crystal & case & functional & remark & segregation energy referenced to the solute's lowest-energy site in bulk Rh (negative values favor segregation) [eV] \\
\hline
C diffusion along the Σ9 (114)[1-10] symmetric tilt grain boundary in fcc Rh & - & RPBE & the same calculation in r2SCAN missed its lab check & -0.45 \\
Cl diffusion along the coincidence interface of Rh(111) with N-terminated TiN(111) & matched at 16:13 surface cells, rotated by 13.9°, TiN strained by -0.4% and -0.4% & PBEsol & the same calculation in r2SCAN missed its lab check; an idealized interface & -1.34 \\